aq. HO2⁻ oxidation of SiH2F-GeH3 (Si-Ge bond, cluster model for SiGe), reactants plus 3 explicit H2O, etchant conc. 1 M, multistep oxidative route by PBE0-D3(BJ)/SMD//B3LYP-D4 (remark: this method missed its lab check) -> Gibbs free energy of the reactant complex relative to the separated reactants at 25 °C 23.1 kJ/mol, Gibbs free energy change for forming the intermediate adduct from the separated reactants at 25 °C -35.0 kJ/mol, G_rel of TS2 (Ge–O formation, Si–Ge and O–O scission, 25 °C, zero at isolated reactants) -10.8 kJ/mol, Gibbs free energy of the product complex relative to the separated reactants at 25 °C -449.3 kJ/mol
Si–H bond scission by H3PO4(aq) in the SiH(SiH3)2–H cluster model of Si, adduct-free direct pathway, 1 M etchant, 3 added explicit waters by PBE0-D3(BJ)/SMD//B3LYP-D4 (remark: this method missed its lab check) -> Gibbs free energy of the reactant complex relative to the separated reactants at 25 °C 29.3 kJ/mol, Gibbs free energy of activation for Si–O bond formation, Si–H bond cleavage and 2 H transfers at 25 °C relative to the separated reactants 103.8 kJ/mol, Gibbs free energy of the product complex relative to the separated reactants at 25 °C -18.4 kJ/mol
the aqueous cleavage of the Ge-Ge bond of GeH3-GeH3 (a cluster model of germanium) by HF, 3 further explicit waters, etchant at 1 mol/L, direct path with no adduct by PBE0-D3(BJ)/SMD//B3LYP-D4 (remark: this method missed its lab check) -> Gibbs free energy of the reactant complex relative to the separated reactants at 25 °C 25.6 kJ/mol, Gibbs energy of activation Δ‡G at 25 °C referenced to the separated reactants (Ge–F bond making, Ge–Ge bond breaking, 4 hydrogen transfers) 158.0 kJ/mol
the aqueous cleavage of the Ta-N bond of TaO(OH)2-NHTaO(OH)2 (a cluster model of the oxidised surface of a nitride of Ta) by acid hydrolysis with H3O⁺, 3 further explicit waters, etchant at 1 mol/L, hydrolysis by r2SCAN-D4/SMD//B3LYP-D4 (remark: this method missed its lab check; includes the metal's uptake of water; the metal may hold too few waters; forms with a further bridge, which can be much lower, were left out) -> Gibbs free energy of the reactant complex relative to the separated reactants at 25 °C -97.7 kJ/mol, transition-state Gibbs energy with respect to the separated reactants (Ta–N scission, 25 °C) -57.7 kJ/mol, Gibbs free energy of the product complex relative to the separated reactants at 25 °C -120.0 kJ/mol
Ge–H bond cleavage in the germanium cluster model GeH(GeH3)2-H by OH⁻ in aqueous solution, 1 further explicit water, etchant at 1 mol/L, direct path with no adduct by ωB97M-V/C-PCM//B3LYP-D4 (remark: this method missed its lab check; with so few waters the separated reactants lie too high, so the etchant seems too reactive) -> Gibbs free energy of the reactant complex relative to the separated reactants at 25 °C 31.3 kJ/mol, Gibbs free energy of the intermediate (bond cleaved, new group on the central atom) relative to the separated reactants at 25 °C 79.3 kJ/mol, Gibbs free energy of the second transition state (H transfer) relative to the separated reactants at 25 °C 87.6 kJ/mol, Gibbs free energy of the product complex relative to the separated reactants at 25 °C 12.1 kJ/mol
aqueous Si-Ge scission with OH⁻ as the etching species (SiH2(GeH3)-GeH3 cluster for SiGe), with 3 extra explicit water molecules and 1 M etchant, via an associative route by ωB97M-V/C-PCM//B3LYP-D4 (remark: this method missed its lab check) -> Gibbs free energy of the reactant complex relative to the separated reactants at 25 °C 40.2 kJ/mol, activation free energy from the separated reactants to the first transition state (Si–O bond formation) at 25 °C 44.1 kJ/mol, Gibbs energy change from the separated reactants to the first intermediate (adduct) at 25 °C 13.6 kJ/mol, second-intermediate free energy referenced to the free reactants (bond broken, entering group bonded to the centre, 25 °C) 5.3 kJ/mol, ΔG‡ for H transfer via TS3 measured from the separated reactants at 25 °C 14.9 kJ/mol, Gibbs free energy of the product complex relative to the separated reactants at 25 °C -57.4 kJ/mol
Si–Si bond oxidation by H2O2 in the presence of NH3 in water (Si(SiH3)F2-SiH3 cluster model of Si), extra explicit H2O: 3, etchant: 1 M and preassociated, oxidation: multistep by ωB97M-V/C-PCM//B3LYP-D4 (remark: this method missed its lab check) -> Gibbs free energy of the reactant complex relative to the separated reactants at 25 °C 20.7 kJ/mol, Gibbs free energy of the first transition state (Si-O bond formation and H transfer) relative to the separated reactants at 25 °C 25.0 kJ/mol, Gibbs free energy change for forming the intermediate adduct from the separated reactants at 25 °C -6.4 kJ/mol, ΔG(TS2) vs. separated reactants (Si–O forming, Si–Si and O–O breaking, 25 °C) 28.1 kJ/mol, Gibbs free energy of the product complex relative to the separated reactants at 25 °C -562.1 kJ/mol
the aqueous cleavage of the Si-Si bond of Si(OH)3-SiH3 (a cluster model of silicon) by water, 6 further explicit waters, in pure water, associative path by ωB97M-V/C-PCM//B3LYP-D4 (remark: this method missed its lab check) -> Gibbs free energy of the reactant complex relative to the separated reactants at 25 °C 7.1 kJ/mol, Gibbs free energy change for forming the intermediate adduct from the separated reactants at 25 °C 83.4 kJ/mol, Gibbs free energy of TS2 (Si–Si cleavage and H transfer) relative to the separated reactants at 25 °C 95.0 kJ/mol, Gibbs free energy of the product complex relative to the separated reactants at 25 °C -107.8 kJ/mol
HF2⁻ attack in aqueous solution that breaks the Si–Si bond of SiH(OH)-Si on a (100)-type edge of a ten-atom silicon cage passivated with hydrogen, with 3 extra explicit water molecules and 1 M etchant, via an associative route by ωB97M-V/SMD//B3LYP-D4 (remark: this method missed its lab check) -> Gibbs free energy of the reactant complex relative to the separated reactants at 25 °C 18.0 kJ/mol, first transition-state Gibbs energy referenced to infinitely separated reactants (silicon–fluorine bond formation and 2 hydrogen transfers, 25 °C) 51.0 kJ/mol, Gibbs energy change from the separated reactants to the first intermediate (adduct) at 25 °C 34.6 kJ/mol, second-intermediate free energy referenced to the free reactants (bond broken, entering group bonded to the centre, 25 °C) 35.9 kJ/mol, ΔG‡ for H transfer via TS3 measured from the separated reactants at 25 °C 49.3 kJ/mol, Gibbs free energy of the product complex relative to the separated reactants at 25 °C -90.3 kJ/mol
Ge(OH)3-F + H3O⁺(aq) (acid hydrolysis, Ge–F cleavage), with 3 extra explicit water molecules and 1 M etchant, via an associative route by ωB97M-V/C-PCM//B3LYP-D4 (remark: this method missed its lab check; probably too high, as the hydronium must stay beside the bond) -> Gibbs free energy of the reactant complex relative to the separated reactants at 25 °C 35.2 kJ/mol, activation free energy from the separated reactants to the first transition state (Ge–O bond formation) at 25 °C 38.5 kJ/mol, Gibbs free energy change for forming the intermediate adduct from the separated reactants at 25 °C 40.5 kJ/mol, G_rel of the second TS (Ge–F bond rupture with 2 H transfers, 25 °C, isolated reactants = 0) 72.1 kJ/mol, Gibbs free energy of the product complex relative to the separated reactants at 25 °C 50.5 kJ/mol
aqueous Ge-S scission with OH⁻ as the etching species (GeH2(OH)-SGeH3 cluster for GeS2), with 3 extra explicit water molecules and 1 M etchant, via an associative route by LC-ωPBE-D3(BJ)/SMD//B3LYP-D4 (remark: this method missed its lab check) -> Gibbs free energy of the reactant complex relative to the separated reactants at 25 °C 8.0 kJ/mol, Gibbs free energy of the first transition state (Ge-O bond formation and H transfer) relative to the separated reactants at 25 °C 46.9 kJ/mol, Gibbs free energy change for forming the intermediate adduct from the separated reactants at 25 °C 19.9 kJ/mol, Gibbs free energy of the product complex relative to the separated reactants at 25 °C -3.6 kJ/mol
Si–Si bond oxidation by H2O2 in the presence of HCl in water (Si(SiH3)2(OH)-SiH3 cluster model of Si), extra explicit H2O: 3, etchant: 1 M and preassociated, oxidation: multistep by ωB97M-V/C-PCM//B3LYP-D4 (remark: this method missed its lab check) -> Gibbs free energy of the reactant complex relative to the separated reactants at 25 °C 19.4 kJ/mol, Gibbs free energy of the first transition state (Si-O bond formation and H transfer) relative to the separated reactants at 25 °C 109.0 kJ/mol, Gibbs free energy change for forming the intermediate adduct from the separated reactants at 25 °C 109.7 kJ/mol, Gibbs energy at 25 °C of the 2nd TS (forming bond Si–O, breaking bonds Si–Si and O–O, 2 hydrogen transfers) minus that of the separated reactants 128.3 kJ/mol, Gibbs free energy of the product complex relative to the separated reactants at 25 °C -515.6 kJ/mol
aqueous cleavage of the In-O bond of [In(OH)3-OSi(OH)3]⁻ (a cluster model of a silicate of In) by water, hydrolytic cleavage in neat water with 3 additional explicit waters by ωB97M-V/SMD//B3LYP-D4 (remark: this method missed its lab check; includes the metal's uptake of water; the metal may hold too few waters; forms with a further bridge, which can be much lower, were left out) -> Gibbs free energy of the reactant complex relative to the separated reactants at 25 °C -1.5 kJ/mol, transition-state Gibbs energy with respect to the separated reactants (In–O scission, 25 °C) 21.9 kJ/mol, Gibbs free energy of the product complex relative to the separated reactants at 25 °C 10.0 kJ/mol
aqueous cleavage of the B-N bond of B(OH)2-NHB(NH2)2 (a cluster model of boron nitride) by water (helped by H3PO4), with 3 extra explicit water molecules and 1 M etchant, via an associative route by LC-ωPBE-D3(BJ)/SMD//B3LYP-D4 (remark: this method missed its lab check) -> Gibbs free energy of the reactant complex relative to the separated reactants at 25 °C -4.8 kJ/mol, activation free energy from the separated reactants to the first transition state (B–O bond formation) at 25 °C 38.3 kJ/mol, Gibbs energy change from the separated reactants to the first intermediate (adduct) at 25 °C 13.3 kJ/mol, Gibbs free energy change from the separated reactants to the second intermediate, an adduct, at 25 °C -1.6 kJ/mol, ΔG(TS3, B–N cleavage) vs. separated reactants at 25 °C 19.0 kJ/mol, Gibbs free energy of the product complex relative to the separated reactants at 25 °C -29.1 kJ/mol
the aqueous cleavage of the Si-N bond of Si(NH2)2F-NHSiH3 (a cluster model of silicon nitride) by H3PO4, 6 further explicit waters, etchant at 1 mol/L, associative path by ωB97M-V/C-PCM//B3LYP-D4 (remark: this method missed its lab check) -> Gibbs free energy of the reactant complex relative to the separated reactants at 25 °C 2.8 kJ/mol, activation free energy from the separated reactants to the first transition state (Si–O bond formation) at 25 °C 6.9 kJ/mol, Gibbs energy change from the separated reactants to the first intermediate (adduct) at 25 °C -43.2 kJ/mol, Gibbs free energy of the second transition state (H transfer) relative to the separated reactants at 25 °C -30.7 kJ/mol, Gibbs free energy change from the separated reactants to the second intermediate, an adduct, at 25 °C -65.3 kJ/mol, free-energy change at 25 °C on going from the isolated reactants to the third transition state (formation of the Si-O bond) -26.4 kJ/mol
the aqueous cleavage of the Si-N bond of Si(NHSiH3)2(OH)-NHSiH3 (a cluster model of silicon nitride) by water (helped by H2PO4⁻), 3 further explicit waters, etchant at 1 mol/L, associative path by PBE0-D3(BJ)/SMD//B3LYP-D4 (remark: this method missed its lab check) -> Gibbs free energy of the reactant complex relative to the separated reactants at 25 °C 11.2 kJ/mol, activation free energy from the separated reactants to the first transition state (Si–O bond formation) at 25 °C 75.9 kJ/mol, Gibbs energy change from the separated reactants to the first intermediate (adduct) at 25 °C 59.4 kJ/mol, Gibbs free energy of the second transition state (H transfer) relative to the separated reactants at 25 °C 56.6 kJ/mol, Gibbs free energy change from the separated reactants to the second intermediate, an adduct, at 25 °C 36.6 kJ/mol, Gibbs free energy of the product complex relative to the separated reactants at 25 °C -16.8 kJ/mol
H2SO4-facilitated splitting of the Si–N linkage of Si(OH)3-NHSiH3 (a molecular model of silicon nitride) by water in aqueous media, reactants plus 3 explicit H2O, preformed etchant complex conc. 1 M, associative mechanism by ωB97M-V/C-PCM//B3LYP-D4 (remark: this method missed its lab check) -> Gibbs free energy of the reactant complex relative to the separated reactants at 25 °C 20.8 kJ/mol, Gibbs free energy change for forming the intermediate adduct from the separated reactants at 25 °C -4.5 kJ/mol, relative Gibbs energy of TS2 (Si-N cleavage and H transfer, 25 °C, separated reactants = 0) 22.2 kJ/mol, Gibbs free energy of the product complex relative to the separated reactants at 25 °C -30.6 kJ/mol
aqueous oxidation of the Si-Si bond of SiF-Si under the dimer of a nine-atom cage cut from Si(100) and capped with H (a cluster model of silicon) by HO2⁻, reactants plus 3 explicit H2O, etchant conc. 1 M, multistep oxidative route by ωB97M-V/C-PCM//B3LYP-D4 (remark: this method missed its lab check) -> Gibbs free energy of the reactant complex relative to the separated reactants at 25 °C 27.8 kJ/mol, activation free energy from the separated reactants to the first transition state (Si–O bond formation) at 25 °C 24.7 kJ/mol, Gibbs free energy change for forming the intermediate adduct from the separated reactants at 25 °C -24.1 kJ/mol, ΔG(TS2) vs. separated reactants (Si–O forming, Si–Si and O–O breaking, 25 °C) -11.7 kJ/mol, Gibbs free energy of the product complex relative to the separated reactants at 25 °C -534.8 kJ/mol
the aqueous cleavage of the Si-N bond of Si(NH2)3-N(CH3)2 (a cluster model of SiCN) by water (helped by H3PO4), 3 further explicit waters, etchant at 1 mol/L, associative path by r2SCAN-D4/SMD//B3LYP-D4 (remark: this method missed its lab check) -> Gibbs free energy of the reactant complex relative to the separated reactants at 25 °C -46.2 kJ/mol, Gibbs free energy of the first transition state (Si-O bond formation and H transfer) relative to the separated reactants at 25 °C -13.8 kJ/mol, Gibbs energy change from the separated reactants to the first intermediate (adduct) at 25 °C -97.8 kJ/mol, TS2 free energy vs. free reactants (2 H transfers, 25 °C) -82.5 kJ/mol, Gibbs free energy change from the separated reactants to the second intermediate, an adduct, at 25 °C -88.0 kJ/mol, free energy of the third transition state (Si–O bond forming, hydrogen transfer) with respect to the isolated reactants at 25 °C -42.7 kJ/mol
aqueous W-O scission with H2PO4⁻ as the etching species (WO2(OH)-OWO2OH cluster for WO3), 3 added explicit waters, c(etchant) = 1 mol/L, via initial addition of the new group to the metal by LC-ωPBE-D3(BJ)/SMD//B3LYP-D4 (remark: this method missed its lab check; includes the metal's uptake of water; the metal may hold too few waters; forms with a further bridge, which can be much lower, were left out) -> Gibbs free energy of the reactant complex relative to the separated reactants at 25 °C -36.1 kJ/mol, ΔG(INT) relative to isolated reactants (bond unbroken, new metal-bound group other than H₂O, T = 25 °C) -78.9 kJ/mol, ΔG_TS2 relative to the free reactants (W-O breaking, T = 25 °C) -35.0 kJ/mol, Gibbs free energy of the product complex relative to the separated reactants at 25 °C -43.5 kJ/mol
Si–O bond cleavage in Si(OSiH3)(OH)F-OSiH3 (a cluster model of SiO2) by HF in aqueous solution, with 3 extra explicit water molecules and 1 M etchant, via an associative route by r2SCAN-D4/SMD//B3LYP-D4 (remark: this method missed its lab check) -> Gibbs free energy of the reactant complex relative to the separated reactants at 25 °C 17.1 kJ/mol, first transition-state Gibbs energy referenced to infinitely separated reactants (silicon–fluorine bond formation and 2 hydrogen transfers, 25 °C) 38.2 kJ/mol, Gibbs energy change from the separated reactants to the first intermediate (adduct) at 25 °C 15.8 kJ/mol, Gibbs free energy of the second transition state (H transfer) relative to the separated reactants at 25 °C 28.6 kJ/mol, Gibbs free energy change from the separated reactants to the second intermediate, an adduct, at 25 °C 33.5 kJ/mol, ΔG(TS3, Si–O cleavage) vs. separated reactants at 25 °C 40.9 kJ/mol
Si-O bond breaking by H2O, with assistance from HF, in the water-solvated Si(OH)3-OSiH3 cluster model of SiO2, with 3 extra explicit water molecules and 1 M etchant, via an associative route by ωB97M-V/C-PCM//B3LYP-D4 (remark: this method missed its lab check) -> Gibbs free energy of the reactant complex relative to the separated reactants at 25 °C 34.2 kJ/mol, activation free energy from the separated reactants to the first transition state (Si–O bond formation) at 25 °C 61.7 kJ/mol, Gibbs energy change from the separated reactants to the first intermediate (adduct) at 25 °C 64.0 kJ/mol, Gibbs free energy change from the separated reactants to the second intermediate, an adduct, at 25 °C 96.5 kJ/mol, relative Gibbs energy of intermediate 3 (adduct, 25 °C, separated reactants = 0) 81.1 kJ/mol, Gibbs free energy of the product complex relative to the separated reactants at 25 °C 40.0 kJ/mol
OH⁻-mediated Si–N bond scission in aqueous solution at a Si(NH2)-NH vertex of the Si4(NH)6 cage (silicon nitride cluster model, H on the other vertices), with 3 extra explicit water molecules and 1 M etchant, via an associative route by ωB97M-V/SMD//B3LYP-D4 (remark: this method missed its lab check) -> Gibbs free energy of the reactant complex relative to the separated reactants at 25 °C 27.5 kJ/mol, activation free energy from the separated reactants to the first transition state (Si–O bond formation) at 25 °C 51.0 kJ/mol, Gibbs free energy change for forming the intermediate adduct from the separated reactants at 25 °C 24.5 kJ/mol, relative Gibbs energy of TS2 (Si-N cleavage and H transfer, 25 °C, separated reactants = 0) 37.6 kJ/mol, Gibbs free energy of the product complex relative to the separated reactants at 25 °C -91.5 kJ/mol
the aqueous cleavage of the Si-C bond of Si(OH)3-CH2SiH3 (a cluster model of SiC or SiCO) by HF, 4 further explicit waters, etchant at 1 mol/L, dissociative path by r2SCAN-D4/SMD//B3LYP-D4 (remark: this method missed its lab check) -> Gibbs free energy of the reactant complex relative to the separated reactants at 25 °C 9.4 kJ/mol, Gibbs energy of the first transition state relative to the separated reactants (Si-C breaks and 2 H transfers, 25 °C) 140.8 kJ/mol, G_INT − ΣG(isolated reactants) at 25 °C for the bond-broken intermediate with the vacated site unoccupied 101.3 kJ/mol, Gibbs free energy change from the free reactants to the second transition state (formation of the Si–F bond and 2 hydrogen transfers) at 25 °C 124.7 kJ/mol, Gibbs free energy of the product complex relative to the separated reactants at 25 °C -85.3 kJ/mol
aq. HO2⁻ oxidation of Ge(SiH3)F2-SiH3 (Ge-Si bond, cluster model for SiGe), reactants plus 3 explicit H2O, etchant conc. 1 M, multistep oxidative route by LC-ωPBE-D3(BJ)/SMD//B3LYP-D4 (remark: this method missed its lab check) -> Gibbs free energy of the reactant complex relative to the separated reactants at 25 °C 12.7 kJ/mol, Gibbs energy change from the separated reactants to the first intermediate (adduct) at 25 °C -26.7 kJ/mol, Gibbs energy of the second transition state relative to the separated reactants (Si-O forms, Ge-Si breaks and Ge-O breaks, 25 °C) 32.4 kJ/mol, ΔG(INT2) vs. separated reactants (bond broken, site left vacant, 25 °C) -18.4 kJ/mol, Gibbs energy of the third transition state relative to the separated reactants (Ge-O forms and O-O breaks, 25 °C) 38.6 kJ/mol, Gibbs free energy of the product complex relative to the separated reactants at 25 °C -498.7 kJ/mol
HO2⁻-induced Si–O scission in SiF3-OSiH3 (a cluster mimicking SiO2) in aqueous medium via a pathway that preserves the reagent's O–O bond, with 3 extra explicit water molecules and 1 M etchant, via an associative route by LC-ωPBE-D3(BJ)/SMD//B3LYP-D4 (remark: this method missed its lab check) -> Gibbs free energy of the reactant complex relative to the separated reactants at 25 °C 21.6 kJ/mol, Gibbs energy change from the separated reactants to the first intermediate (adduct) at 25 °C -56.4 kJ/mol, ΔG‡(TS2) with respect to the separated reactants for Si–O bond formation at 25 °C -35.2 kJ/mol, Gibbs free energy change from the separated reactants to the second intermediate, an adduct, at 25 °C -44.7 kJ/mol, Gibbs free energy change at 25 °C from the separated reactants to the third transition state (3 H transfers) -20.2 kJ/mol, relative Gibbs energy of intermediate 3 (adduct, 25 °C, separated reactants = 0) -44.9 kJ/mol
aqueous reaction of HF with B(OH)2-OSi(OH)3 (a model cluster for borosilicate glass) that breaks the B–O bond, with 3 extra explicit water molecules and 1 M etchant, via an associative route by r2SCAN-D4/SMD//B3LYP-D4 (remark: this method missed its lab check) -> Gibbs free energy of the reactant complex relative to the separated reactants at 25 °C 10.0 kJ/mol, Gibbs free energy of the first transition state (B-F bond formation and H transfer) relative to the separated reactants at 25 °C 41.0 kJ/mol, Gibbs energy change from the separated reactants to the first intermediate (adduct) at 25 °C 12.6 kJ/mol, Gibbs free energy change from the separated reactants to the second intermediate, an adduct, at 25 °C 24.6 kJ/mol, ΔG(TS3, B–O cleavage) vs. separated reactants at 25 °C 36.2 kJ/mol, Gibbs free energy of the product complex relative to the separated reactants at 25 °C 9.8 kJ/mol
the aqueous cleavage of the Si-O bond of SiH3-OH by H3PO4, 3 further explicit waters, etchant at 1 mol/L, associative path by ωB97M-V/C-PCM//B3LYP-D4 (remark: this method missed its lab check) -> Gibbs free energy of the reactant complex relative to the separated reactants at 25 °C 11.0 kJ/mol, first transition-state Gibbs energy referenced to infinitely separated reactants (silicon–oxygen bond formation and 2 hydrogen transfers, 25 °C) 63.7 kJ/mol, Gibbs free energy change for forming the intermediate adduct from the separated reactants at 25 °C 21.2 kJ/mol, Gibbs free energy of the product complex relative to the separated reactants at 25 °C 3.8 kJ/mol
the aqueous cleavage of the Ge-Si bond of GeH-Si at a corner of a ten-atom cage cut from silicon and capped with H, as on a (111) face, with Si elsewhere (a cluster model of SiGe) by HF, 3 further explicit waters, etchant at 1 mol/L, direct path with no adduct by ωB97M-V/C-PCM//B3LYP-D4 (remark: this method missed its lab check) -> Gibbs free energy of the reactant complex relative to the separated reactants at 25 °C 39.4 kJ/mol, free-energy barrier from the separated reactants for Ge–F bond formation and Ge–Si bond cleavage with hydrogen transfer at 25 °C 202.9 kJ/mol, Gibbs free energy of the product complex relative to the separated reactants at 25 °C 52.3 kJ/mol
the aqueous cleavage of the Si-Si bond of SiH2-Si on an edge of a ten-atom cage cut from silicon and capped with H, as on a (100) face (a cluster model of silicon) by F⁻, 3 further explicit waters, etchant at 1 mol/L, direct path with no adduct by ωB97M-V/SMD//B3LYP-D4 (remark: this method missed its lab check) -> Gibbs free energy of the reactant complex relative to the separated reactants at 25 °C 32.4 kJ/mol, ΔG(TS1) vs. separated reactants (Si-F forms, Si-Si breaks, 25 °C) 85.5 kJ/mol, Gibbs free energy of the intermediate (bond cleaved, new group on the central atom) relative to the separated reactants at 25 °C 69.5 kJ/mol, Gibbs free energy of TS2 (Si–O bond formation with H transfer) relative to the separated reactants at 25 °C 94.3 kJ/mol, Gibbs free energy of the product complex relative to the separated reactants at 25 °C -18.9 kJ/mol
breaking of the Si-N bond by F⁻(aq) in silicon nitride modeled as the cluster Si(OH)3-NH2, with 2 extra explicit water molecules and 1 M etchant, via an associative route by ωB97M-V/SMD//B3LYP-D4 (remark: this method missed its lab check) -> Gibbs free energy of the reactant complex relative to the separated reactants at 25 °C 4.0 kJ/mol, activation free energy from the separated reactants to the first transition state (Si–F bond formation) at 25 °C 33.9 kJ/mol, Gibbs energy change from the separated reactants to the first intermediate (adduct) at 25 °C 17.0 kJ/mol, Gibbs free energy of the second transition state (H transfer) relative to the separated reactants at 25 °C 33.7 kJ/mol, Gibbs free energy change from the separated reactants to the second intermediate, an adduct, at 25 °C 21.1 kJ/mol, relative Gibbs energy of intermediate 3 (adduct, 25 °C, separated reactants = 0) 6.2 kJ/mol
the aqueous cleavage of the Si-O bond of Si(CH3)3-OSiH3 (a cluster model of a low-k organosilicate) by HO2⁻ (keeping its O-O bond), 3 further explicit waters, etchant at 1 mol/L, associative path by ωB97M-V/C-PCM//B3LYP-D4 (remark: this method missed its lab check) -> Gibbs free energy of the reactant complex relative to the separated reactants at 25 °C 30.4 kJ/mol, activation free energy from the separated reactants to the first transition state (Si–O bond formation) at 25 °C 52.4 kJ/mol, Gibbs free energy change for forming the intermediate adduct from the separated reactants at 25 °C 47.6 kJ/mol, ΔG_TS2 relative to the free reactants (Si-O breaking, T = 25 °C) 61.3 kJ/mol, Gibbs free energy of the product complex relative to the separated reactants at 25 °C 11.7 kJ/mol